Simulation summary

Compound  Symmetry  Case  Theory  Remark  Result
SnGe5  P3m1  neutral Ge vacancy (site 7 of 10), 48-atom cell  r2SCAN  -  largest spin moment on one atom 0.000 μB
Co2AsO4Cl  P2_1/m  -  r2SCAN  -  largest spin moment on one atom 2.612 μB
Ag2Cr2SbS6  C2/m  -  HSE06  -  largest spin moment on one atom 2.972 μB
La2NiTiO6  P21/c  (010) surface, 5.5 Å film  r2SCAN  -  largest spin moment on one atom 1.610 μB
VMnKF6(11-20) surface  P312  10.9 Å film  HSE06  -  largest spin moment on one atom 4.433 μB
β-TaLi3O4  C2/c  Re_Ta, 1 in 4  r2SCAN  doubtful: differences from other cells or methods may come from unequal k-meshes, smearings or other settings  largest spin moment on one atom 1.004 μB
Bi2ZnF12  -  O_F (site 2 of 6) in a sheet, 8.33% O  HSE06  doubtful: two programs disagree under PBEsol  largest spin moment on one atom 0.920 μB
FeAgO2(001) surface  C2/c  5.0 Å film  HSE06  doubtful: the run may have ended in a false, metastable or unconverged electronic or spin state  largest spin moment on one atom 2.618 μB
AgRhP2O8  P-1  -  r2SCAN  -  largest spin moment on one atom 0.456 μB
GdTiO3  Pnma  (100) surface, 5.6 Å film  r2SCAN  -  largest spin moment on one atom 6.817 μB
HoOF  R-3m  -  MS1  -  largest spin moment on one atom 3.914 μB
AuSr8As5  I-4  La_Sr (site 2 of 2), 1 in 16  r2SCAN0  doubtful: the result may have an error that comes from the set-up or the analysis  largest spin moment on one atom 0.117 μB
MgFeAlO4  Imma  -  TPSS  -  largest spin moment on one atom 3.953 μB
CrTl2NaCl6(11-20) surface  P-3m1  13.8 Å film  r2SCAN+rVV10  -  largest spin moment on one atom 2.813 μB
InNiRbCl6(11-20) surface  P312  12.7 Å film  HSE06  -  largest spin moment on one atom 1.710 μB
CuC4N2H4Cl2  -  ultrathin sheet  PBEsol+SOC  -  largest spin moment on one atom 0.512 μB; largest orbital moment on one atom, in size 0.020 μB